Computed values

[r2SCAN+rVV10] (OH + H)/AlN(10-10) at full coverage (one OH atop each surface Al, one H atop each surface N), band of the antisymmetric Al-N stretch of NH bonded to three Al (2 modes per cell) at the reacting site before the step O-H* + MoO2Cl2 → O-MoO2Cl* + HCl, 0.9 nm² cell (remark: less sure, as it couples to atoms that were held): intensity-weighted average harmonic wavenumber = 663 1/cm, harmonic wavenumber after deuteration (H → D) = 593 1/cm
[r2SCAN + transition-state theory with a kT/h prefactor] V_O defect in the vicinity of the interface between a-Al2O3 and the (11-20) surface of ZnO, 3.8 Å into the ZnO from interface 1, total charge 0, reaction: the O vacancy + H2 → 2 H on its cations (remark: one path at one site in one model; not checked against measurements): decadic logarithm of the ZPVE-corrected rate constant of the reverse reaction in s⁻¹ at 125 °C = -5.9, decadic logarithm of the ZPVE-corrected rate constant of the reverse reaction in s⁻¹ at 400 °C = 2.0
[HISS + one-dimensional multiphonon theory with HSE06 coupling] ordered Hf0.5Zr0.5O2 (Pc, no. 7), Rh atom occupying a Hf lattice site (RhHf), net spin 0 μB at charge -3 and 1 μB at charge -4, in a metastable form at charge -3 (remark: it has rearranged away from the named sites; a lower electronic state was found; one charge is never the lowest (negative U); the repulsion is overstated; such values missed their lab check badly, and real capture can be far faster): electron capture cross section by direct multiphonon emission at room temperature for the defect in charge state -3 = 2e-21 cm²
[RPBE//rev-vdW-DF2] reaction Al(C2H5)3(g) + 1/2 [NiCl2]2(g) → Ni(s) + Al(C2H5)Cl2(g) + C2H4(g) + C2H6(g) (remark: this method missed its lab check, putting depositions too far uphill): ZPE-uncorrected reaction energy (electronic energies only) = -2.83 eV, ΔrG at 200 °C, pi = 1 bar for every gas = -3.66 eV, ΔrG at 300 °C, pi = 1 bar for every gas = -3.82 eV, ΔrG at 400 °C, pi = 1 bar for every gas = -3.97 eV
[RPBE//rev-vdW-DF2] the reaction Cu(Cp)* + H* → Cu* + CpH* on Al/Cu-terminated θ-CuAl2(101) (remark: this method puts whole depositions too far uphill): reaction energy at infinite separation of the adsorbed species = 0.44 eV
[DFT (r2SCAN)] zinc-blende indium phosphide, Na atom occupying an In lattice site (NaIn), charge -2 (remark: such values missed their lab check, which had only other elements; one k-point can split like atoms by about 0.3 eV): mean initial-state P 2p binding energy shift of 4 atoms at 2.6 Å from the defect centre, relative to the pristine crystal = -1.25 eV, mean initial-state In 3d binding energy shift of 2 atoms at 4.1 Å from the defect centre, relative to the pristine crystal = -0.59 eV, mean initial-state In 3d binding energy shift of 9 atoms at 4.2 Å from the defect centre, relative to the pristine crystal = -0.59 eV
[transition-state theory on PBEsol with r2SCAN+rVV10's prefactor] one adsorbed Au atom on an Ta(100) substrate (remark: the same calculation in r2SCAN+rVV10 missed its lab check on barriers): adatom hop rate per path along the easy diffusion direction at 25 °C = 23 s⁻¹, adatom hop rate per path along the easy diffusion direction at 100 °C = 3300 s⁻¹, adatom hop rate per path along the easy diffusion direction at 250 °C = 970000 s⁻¹, adatom hop rate per path along the easy diffusion direction at 400 °C = 2.3e+07 s⁻¹
[r2SCAN+rVV10] α-cristobalite SiO2(101) slab with 4.9 single Si–OH groups per square nanometer of surface, reaction Sn-O-H* + ZnEt2 → Sn-O-ZnEt* + C2H6 (next cycle's ligand exchange; following O-H* + SnCl4 → O-SnCl3* + HCl and then O-SnCl3* + H2O → O-SnCl2(OH)* + HCl and then O-SnCl2(OH)* + H2O → O-SnCl(OH)2* + HCl and then O-SnCl(OH)2* + H2O → O-Sn(OH)3* + HCl; the grafted Sn is bonded to one O and one OH of the surface), 1.63 nm² cell (remark: the starting surface has a lower form; charges from the smooth valence density): q_Bader(reacting O) at the TS = -1.21 e, q_Bader(reacting H) at the TS = 0.42 e, q_Bader(reacting Zn) at the TS = 0.93 e, q_Bader(reacting C) at the TS = -0.41 e
[r2SCAN molecular dynamics] unsupported ML h-BN, recoil ejection of N from the surface, kick 25° from the outward normal at a random open azimuth to the N atom, which has 3 N-B bonds to the surface and is outermost, 4.06 nm² cell at 0 K, one trajectory after a recoil of 20.71 eV: elevation of N relative to its starting height at an elapsed time of 39.62 fs = 3.58 Å, elevation of N relative to its starting height at an elapsed time of 49.08 fs = 4.03 Å
[r2SCAN-D4/SMD//B3LYP-D4] hydrolytic cleavage of the Si–N bond of Si(NH2)2-NH in the cyclic silicon nitride cluster Si(NH2)2NH(SiH2NH)3 by aqueous acid (H3O⁺), 3 further explicit waters, etchant at 1 mol/L, an alternative to the lowest path found, associative path (remark: this method missed its lab check; ωB97M-V's Si-N barriers are far below those from measured etch rates): Gibbs free energy barrier at 25 °C (largest rise from the reactants or any preceding minimum) = 58.0 kJ/mol
[r2SCAN+rVV10] slab model of the orthorhombic Pca21 ZrO2 (001) surface (free-standing, 6 cation layers), polar axis c, 1×2 cell, with 2 × (OH⁻ added on the positive face and H⁺ added on the negative face), doped with 2 Nd for Zr and 1 O vacancy per 53 Å² cell, dopants in the middle layers (remark: not checked against measurements): mean Nd ECoN = 6.0, average Nd bond length = 2.345 Å, mean net atomic charge of Nd from Bader analysis = 2.14 e, Nd–Nd NN distance = 3.53 Å, minimum distance between Nd and the oxygen vacancy = 1.85 Å, mean change in the vectors of bonds distant from the dopant sites = 0.15 Å
[PBEsol on HSE06 geometries] C-type yttrium oxide, Ge atom occupying an Y lattice site paired with a Zr atom occupying an Y lattice site (GeY–ZrY), charge +1, spin 1/2, on the Y site with 6 O at a mean 2.28 Å and the Y site with 6 O at a mean 2.28 Å, about C1 symmetry, nucleus: O with 1 Ge at 1.90 Å and 3 Y at 2.37 to 2.52 Å, 1.9 Å from the atom with the most spin (remark: this charge is never the stable one): ¹⁷O isotropic hyperfine coupling constant = -78.9 MHz, ¹⁷O anisotropic HFCC A_aniso (A∥ = A_iso + 2A_aniso) = -18.4 MHz, ¹⁷O nuclear quadrupole coupling e²Qq/h = -4.48 MHz, atomic spin population (Voronoi partitioning) = 0.123 electrons
[optB88-vdW//rev-vdW-DF2] elementary step HCOOH* → HCOO* + H* on N(CH3)2-covered Mo(110) with 2.7 preadsorbed N(CH3)2 per nm², 1.12 nm² cell (remark: not checked against measurements): reaction energy at infinite separation of the adsorbed species = -1.40 eV
[transition-state theory with Eckart tunneling on ωB97M-V//ωB97X-D3(BJ)] homogeneous gas-phase protolytic reaction between RhF6 and CH3CH2OH producing Rh(CH3CH2O)F5 and HF (remark: this method missed its lab check on rates; in ωB97M-V at 300 °C it's limited by collisions, so only an upper bound; needs a change of spin, so may be far slower; overstated, as the saddle lies below the reactants): lg(k/cm³ molecule⁻¹ s⁻¹) for reaction on the quartet spin surface at 100 °C and p → ∞ = -9.4, lg(k/cm³ molecule⁻¹ s⁻¹) for reaction on the quartet spin surface at 200 °C and p → ∞ = -9.4, lg(k/cm³ molecule⁻¹ s⁻¹) for reaction on the quartet spin surface at 300 °C and p → ∞ = -9.4, lg(k/cm³ molecule⁻¹ s⁻¹) for reaction on the quartet spin surface at 400 °C and p → ∞ = -9.3
[HSE06 at r2SCAN's lattice] wurtzite gallium nitride, Fe atom occupying a Ga lattice site paired with Be at an interstitial site (Fe(Ga)–Be(i)), charge +1, Cs symmetry, local vibrational mode: the highest of 7: ω_harm = 911 1/cm
[hybrid DFT (HSE06)] ordered In0.5Al0.5P (P-4m2, no. 115), Ru atom occupying an Al lattice site (RuAl) (remark: a charge may not be stable): lowest value of q among the stable charge states = -2 e
[DFT (r2SCAN)] added Ir atom in a-Zn2SiO4, charge 0, mean over cells' lowest sites (remark: this method missed its lab check; a learned potential made the glass; charge or spin leaves the guest in some cells): shortest Ir–X distance (X = any atom) = 1.98 Å
[rev-vdW-DF2] the reaction NiCl2* + Si* → NiCl* + SiCl* on Si-terminated NiSi2(111) precovered with 15.6 Si per nm², 1.15 nm² cell (remark: this method puts whole depositions too far uphill; an adsorbed state may be short-lived; it may split as it lands; the surface itself rearranges): reaction energy at infinite separation of the adsorbed species = -0.53 eV
[DFT (LDA)] polar orthorhombic (Pca21) HfO2 with Mg on 6.25% of the cation sites and compensating vacancies on 3.12% of the O sites, (001) film at -2% biaxial strain, one quasi-random Hf30Mg2O62 cell, single domain, axis 1 the long one and 3 along the polarization as counted from fluorite (remark: not checked against measurements): C44 = 71 GPa, C55 = 88 GPa, C66 = 120 GPa
[r2SCAN ΔSCF on r2SCAN+rVV10 geometries] monoclinic HfO2(-111) fluorinated to 18.3 F atoms/nm², F atom (in F3S, which has no bond to the surface; bonded to S; one of 3 alike) of reacted SF4 (split into F3S (with no bond to the surface) and F (on Hf)), coverage 0.76 per nm² (remark: not checked against measurements; the surface is metastable, as it has a lower form; other products may be lower): F 1s binding energy shift with respect to the mean F bonded to S in the free SF4 molecule (4 atoms) = 1.98 eV, ΔBE_i(F 1s) vs. gas-phase SF4 (F bonded to S), mean over 4 such atoms = 3.11 eV, fluorine 1s shift, final-state (screening) part, relative to F bonded to S in gaseous SF4, averaged over 4 such atoms = -1.13 eV
[G0W0@ωB97X-D3(BJ)//ωB97X-D3(BJ)] gaseous SnCl4(NMe3), name: tetrachloro(trimethylamine)tin (remark: not checked against measurements): binding energy of the occupied level numbered 14 from the HOMO, degenerate sets counted once = 21.2 eV, binding energy of the occupied level numbered 15 from the HOMO, degenerate sets counted once = 23.9 eV, binding energy of the occupied level numbered 16 from the HOMO, degenerate sets counted once = 24.1 eV, binding energy of the occupied level numbered 17 from the HOMO, degenerate sets counted once = 24.8 eV, binding energy of the occupied level numbered 18 from the HOMO, degenerate sets counted once = 25.3 eV, binding energy of the occupied level numbered 19 from the HOMO, degenerate sets counted once = 30.2 eV
[r2SCAN molecular dynamics] single-layer MoS2, one impact of a neutral 25 eV F atom, incident along the normal, aimed at a point 0.1 Å from the highest Mo atom, on a line that passes 1.77 Å from S at the top and 1.80 Å from S at the top, slab at 0 K, depths below the host's highest atom, negative above it (remark: one trajectory, not a mean): projectile depth at 25.1 fs = 0.28 Å, projectile depth at 32.8 fs = -0.34 Å, projectile depth at 39.5 fs = -0.95 Å, projectile depth at 46.4 fs = -1.56 Å, projectile depth at 60.6 fs = -2.77 Å, projectile depth at 68 fs = -3.37 Å
[DFT-PBEsol] La-doped polar orthorhombic HfO2 (Pca2₁) with La on 6.25% of cation sites and charge-compensating vacancies on 1.56% of O sites, (111) film at 0% biaxial strain, one quasi-random Hf30La2O63 cell, uniform polarization reversal with the polar and spacer layers swapping roles (remark: not checked against measurements; another path to the same state is lower): polarization switching barrier = 74.3 meV per formula unit
[rev-vdW-DF2//r2SCAN+rVV10] ZnEt2 adsorbed on bare Ge(111), with adatoms and rest atoms (2×2), coverage 0.60 per nm², reacted: split into ZnC2H5 (on Ge) and C2H5 (on Ge), 1 Zn-C bond opened (remark: the same calculation in r2SCAN+rVV10 missed its lab check; other products may be lower): E_ads for reactive adsorption from the gas phase (negative if exothermic) = -1.57 eV
[harmonic transition-state theory on RPBE//rev-vdW-DF2] reaction Ir(MeCp)(cod)* + O* → Ir(cod)* + cyclo[C(CH3)(O)CHCHCHCH]* on Ir(111) precovered with 5.0 O per nm², 1.61 nm² cell, cod: 1,5-cyclooctadiene (remark: the barrier may be too high, as the path starts above the reactants' lowest state; the path may rise further; only an estimate, as no saddle converged; may be too fast, as any rise to the separated fragments isn't counted): log₁₀(k1/s⁻¹), forward step, per site with θ = 1 for each adsorbed reactant, T = 200 °C = -16.4, log₁₀(k1/s⁻¹), forward step, per site with θ = 1 for each adsorbed reactant, T = 300 °C = -11.2, log₁₀(k1/s⁻¹), forward step, per site with θ = 1 for each adsorbed reactant, T = 400 °C = -7.6
[r2SCAN ΔSCF] β-Ga2O3 (C2/m), Mg on Ga's site next to interstitial Ga, charge 0, on the Ga site with 6 O at 1.94 to 2.08 Å, atom: Mg with 6 O at 1.90 to 2.24 Å and 1 Ga at 2.56 Å, part of the defect (remark: such values missed their lab check, which had only other elements; the frozen core may make Mg's shifts 10 to 20% too large): Mg 2p core-level binding energy shift relative to substitutional Mg on the Ga site in charge state -1 = 1.10 eV, Mg 2p BE shift due to initial-state effects, relative to the Mg-on-Ga defect at q = -1 = 1.18 eV, Mg 2p XPS shift due to final-state effects (referenced to magnesium substituting for gallium in the -1 charge state) = -0.08 eV
[rev-vdW-DF2] (0001) surface of β-Si3N4 bearing 6.0 NH2 and 6.0 NH per square nanometer, band of the antisymmetric Si-N stretch of N bonded to Hf and two Si (one mode per cell) at the reacting site before the step N-HfCl(NH2)2* + NH3 → N-Hf(NH2)3* + HCl (earlier: HfCl4 binds at N-H and loses Cl as HCl, then NH3 replaces the grafted group's Cl with NH2, releasing HCl (twice)), 1.5 nm² cell: average interatomic distance in the bonds that stretch = 1.699 Å
[r2SCAN with semicore states] amorphous In-Ga oxide (In:Ga = 1:1), In atom (bonded to 6 O at 2.10 to 2.34 Å), defect-free, quenched sample 7 (remark: such values missed their lab check, which had only other elements; a learned potential made the glass; the sign means little, as η is near 1): ¹¹⁵In nuclear quadrupole coupling constant (C_Q) = 165 MHz
[DFT (r2SCAN)] Ag solute at the (11-22)[1-100] STGB in hcp Ru, substituting for Ru, 4.23 solute atoms per nm²: shortest Ag-Ru contact = 2.65 Å, silver solute charge by Bader partitioning = -0.10 e, GB expansion along the plane normal, referenced to the clean GB = 0.07 Å
[DD-PBE0 on HSE06 geometries] A-lanthanum oxide, Sr atom occupying a La lattice site paired with H at an interstitial site (Sr(La)–H(i)), charge -1, spin 1/2, about Cs symmetry, nucleus: La with 7 O at 2.32 to 2.81 Å, 4.76 Å from the atom with the most spin (remark: this charge is never the stable one): atomic spin population (Voronoi partitioning) = 0.004 electrons
[PBEsol on HSE06 geometries] monoclinic ZrO2 (P21/c), Ca on Zr's site next to F on O's site, charge 0, spin 1/2, on the O site with 3 Zr at a mean 2.09 Å, about C1 symmetry, nucleus: Ca with 1 F at 2.23 Å and 6 O at 2.26 to 2.40 Å, part of the defect, 2.36 Å from the atom with the most spin (remark: this charge is never the stable one): atomic spin population (Voronoi partitioning) = 0.015 electrons
[r2SCAN with half a core hole] amorphous gallium zinc oxide with an atomic Ga:Zn ratio of 1:2, O atom (neighbours Zn at 1.97 Å (which has 4 O), Zn at 1.97 Å (4 O), Zn at 1.98 Å (4 O), Zn at 2.25 Å (4 O); 2.31 Å from the defect) at an O vacancy (charge 0; the missing O was bonded to 4 Zn; nearest metals Zn at 1.7 Å, Zn at 1.8 Å, Zn at 2.0 Å, Zn at 3.1 Å and Zn at 3.3 Å), 1 eV broadening, energy scale calibrated to ZnO's measured peak (remark: not checked against measurements; a learned potential made the glass): O K-edge absorption cross section at the 1st of 2 peaks = 1.26 Mb, O K-edge XAS intensity at the top of peak 2 of 2 (as a cross section) = 0.73 Mb